Computed values

| crystal | space group | system | functional | remark | density of states within about 0.4 eV of the Fermi level [states/eV per atom] |
|---|---|---|---|---|---|
| Au1 Cu7 | Fm-3m | neutral point defect Cu$_\text{Au}$, 32-atom host supercell | PBEsol | - | 0.322 |
| Ag1 Ba2 Zn3 | Fmmm | neutral point defect Zn$_\text{i}$, 24-atom host supercell | N12 | - | 0.722 |
| SrYGa | P4/nmm | neutral Y vacancy, 24-atom cell | r2SCAN+SOC | - | 0.828 |
| Mo1 Nb2 Si2 | P4/mbm | neutral point defect C$_\text{i}$, 30-atom host supercell | r2SCAN | - | 0.620 |
| Ge1 Ti3 | Pm-3n | point defect Ga$_\text{Ge}$, 1-in-8 replacement | r2SCAN | - | 1.320 |
| Fe1 Sc3 Si3 | C2/m | - | r2SCAN | - | 0.590 |
| Mo3 W4 | C2/m | neutral point defect V$_\text{W}$ (site 1 of 2), 28-atom host supercell | HSE06 | - | 0.430 |
| TiV2Co9 | P4/mmm | - | mBEEF | - | 0.732 |
| Ta1 V5 | P2/m | - | MVS | - | 1.462 |
| Ag1 Ba2 In7 | P-4m2 | neutral point defect V$_\text{In}$ (site 4 of 5), 30-atom host supercell | r2SCAN+SOC | doubtful: a label or description may not fit the structure that was computed | 0.407 |
| Mn1 Mo1 V2 | Fm-3m | - | TM | - | 0.634 |
| MgLa2Y | P4mm | - | HSE06 | - | 1.086 |